Task: estimate the r²SCAN+rVV10 result for brookite TiO$_2$ alloyed with Ge on the Ti sublattice (4 Ge per 8 formula units) (single SQS, zero stress, space group P1) (remark: not checked against measurements; the brookite cell's phonons weren't tested).
Answer: mean bond length of Ge 1.893 Å, effective coordination number of Ge 6, mean bond length of Ti 1.942 Å and effective coordination number of Ti 5.9